Calculated properties

| Compound | Symmetry | System | Method | Remark | net magnetization [Bohr magnetons per atom] | experiment |
|---|---|---|---|---|---|---|
| NdGaGe (neodymium gallium germanide) | P-6m2 | - | PBE | not the ground state | 1.19 | - |
| Hf-Nb-Fe compound Hf₃NbFe₈ | P3m1 | under uniaxial strain of -0.8% in the [0001] direction | LAK | - | 1.29 | - |
| Y₄MnO₇ (yttrium manganese oxide) | C2/m | - | r2SCAN | - | 0.00 | - |
| Cu₂CoSnS₄ (copper cobalt tin sulfide) | Fmm2 | uniaxial ε_[001] = +3%, ε_⊥ = 0 | PBE | - | 0.00 | - |
| Ca-Co-Ga-Al compound CaCo₂Ga₃Al₆ | P6/mmm | - | PBE | - | 0.00 | - |
| FeNiO2 | P3m1 | -3.6% biaxial strain in the (0001) plane | revPBE | doubtful | 1.50 | - |
| HfVN₂ (hafnium vanadium nitride) | P4/mmm | ferromagnetic | LAK | - | 0.56 | - |
| Lu2Mn3Si6 | Cmmm | - | PBE | - | 0.47 | - |
| KTiS₂ (potassium titanium sulfide) | R-3m | - | PBEsol | - | 0.21 | - |
| LiRu3S6 | P-3m1 | - | RPBE | - | 0.07 | - |
| Ni-Pt compound Ni₃Pt | Fm-3m | - | PBE | doubtful | 0.48 | Ni0.75Pt0.25 (alloy): saturation moment per atom 0.44 μB |
| NaFe₄BiO₈ (sodium iron bismuth oxide) | R3m | - | PBE | not the ground state | 1.00 | - |
| Ca₂CuFeO₄ (calcium copper iron oxide) | P4/mmm | - | PBE | - | 0.37 | - |
| Gd2Co3Zn9 | Cmcm | - | PBE+U | - | 0.91 | - |
| Sr₂TiVO₆ (strontium titanium vanadium oxide) | P4/mmm | sheared by +0.75% between the [100] and [001] axes | r2SCAN | - | 0.10 | - |
| VWN2 | P4/mmm | - | PBE | - | 0.21 | - |